Computed values

an unsupported 6-cation-layer ZrO₂ (-111) slab cleaved from the monoclinic P21/c phase (bare, doped with 1 Y for Zr and 1 interstitial H per 44 Å² cell, dopants in the middle layers) was studied in r2SCAN+rVV10 (remark: not checked against measurements), where its dopant-induced mean bond-vector change of cation layer 1 (counted from each surface and averaged over both faces) equals 0.02 angstrom, its dopant-induced mean bond-vector change of cation layer 2 (counted from each surface and averaged over both faces) equals 0.04 angstrom and its dopant-induced mean bond-vector change of cation layer 3 (counted from each surface and averaged over both faces) equals 0.09 angstrom. an O vacancy with added 2 H near the interface of HfO2 on Si(001) (6.5 Å into the amorphous HfO2 from interface 1, the upper (001) face of Si against HfO2) was studied in r2SCAN (remark: one site in one model; the same calculation in HSE06 missed its lab check), where its E(+2/0) − E_V, with E_V of Si equals 0.67 eV. Within HSE06, the Moᵢ defect in cubic ordered Ga₀.₇₅Al₀.₂₅P (space group #215) (alloy with ordered site occupancies) (remark: a lower state may be missing; this method missed its lab check on levels) is found to have a luminescence band width at 300 K for capture of an electron by the defect with charge +1 of 0.23 eV. Intact adsorbed W(NtBu)2(NMe2)2 on β-Si3N4(0001) with 6.0 NH2 and 6.0 NH per nm² (coverage 0.67 per nm²) was studied in r2SCAN on r2SCAN+rVV10 geometries, where its change in the vacuum energy level from the adsorbate-free to the adsorbate-covered surface equals -0.06 eV. Within HSE06 on r2SCAN geometries, a Zn atom (bonded to 3 O at 1.84 to 1.96 Å) in amorphous In-Ga-Zn oxide (In:Ga:Zn = 1:2:1) (defect-free, quenched sample 8) (remark: such values missed their lab check; a learned potential made the glass) is found to have a ⁶⁷Zn quadrupolar coupling constant C_Q of 54.6 MHz. Within LAK with a full core hole on r2SCAN geometries, an O atom (neighbours Ga at 1.86 Å (which has 4 O), Zn at 2.07 Å (5 O), Zn at 2.09 Å (4 O), In at 2.25 Å (5 O)) in amorphous In-Ga-Zn oxide (In:Ga:Zn = 1:1:4) (defect-free, quenched sample 5, 1 eV broadening, energy scale calibrated to ZnO's measured peak) (remark: not checked against measurements; a learned potential made the glass) is found to have a σ_peak (O K-edge absorption, 1st of 3 peaks) of 0.99 Mb, a maximum cross-section σ_max of O K-edge absorption peak 2 of 3 of 0.65 Mb and an oxygen K-edge X-ray absorption cross section at peak 3 of 3 of 0.36 Mb. Within optB88-vdW//rev-vdW-DF2, Rh(CH₂CHCH₂)(CO)₂* → Rh(CH₂CHCH₂)(CO)* + CO* on Rh(100) (remark: this method puts whole depositions too far uphill) is found to have a Δ_rE for separately adsorbed species of -0.27 eV. a bilayer of PtSSe (S-Pt-Se from the bottom) in AbC AcB stacking (sites lettered from the bottom, anions in capitals) was studied in r2SCAN+rVV10, where its interlayer gap Δz between the interfacial atomic planes equals 2.966 angstrom, its interlayer shear mode (SM) frequency for rigid layers equals 16.8 cm-1 and its ω_LBM (rigid layers) equals 26.8 cm-1. Within r2SCAN, cubic SrTiO₃ (Pm-3m) containing 1.0×10²¹ cm⁻³ substitutional Sn on Ti sites (6.25% site fraction) (periodic neutral impurities, r2SCAN lattice of the undoped host) (remark: not checked against measurements; forms that distort the whole host were lower) is found to have a direction-averaged linear strain of the lattice at zero stress of 0.253 %, a linear lattice strain per unit dopant concentration of 2.41 Å³ and a calculated strain-only band gap change ΔE_g on doping of -0.017 eV. the reaction Ir(C2H4)2(acac)(g) + 2 N2H4(g) → Ir(s) + 3/2 C2H4(g) + 4 HCN(g) + 2 CO(g) + 13/2 H2(g) (acac: acetylacetonate) was studied in ωB97M-V with measured sublimation enthalpies (remark: this method missed its lab check), where its ΔH_rxn(298 K) equals 5.13 eV. Within rev-vdW-DF2, an ordered monolayer of the phosphonic acid C8H19O3P (R-PO(OH)2 → RPO3H* + ½ H2, R = octyl) on bare CoSi2(111), ending in a Si-Co-Si trilayer (4.1 molecules per nm², 2 per cell) (remark: not checked against measurements; a packing that reacted further is lower, so the layer may not last; a proton has passed between the heads, so the equation gives their average form; includes a rearrangement of the surface) is found to have a reaction energy per molecule relative to the uncoated surface and gas-phase molecules (negative = favorable) of -2.57 eV and a reaction energy per unit area relative to the uncoated surface and gas-phase molecules (negative = favorable) of -10.5 eV/nm². Within RPBE on r2SCAN geometries, beryllium diffusing by the vacancy mechanism in cubic OsAl (space group #221) (Al-site substitutional–vacancy pair, vacancy also on the Al site) (remark: not checked against measurements; in the lowest pair an atom of Os has filled the Al vacancy and left its own site empty) is found to have a vacancy–solute binding energy, positive for attraction of 0.04 eV.